Calculated properties

the Σ17 (530)[001] symmetric tilt grain boundary in fcc Ag / DFT (r2SCAN) / min. Ag-Ag interatomic distance, d_min 2.63 angstrom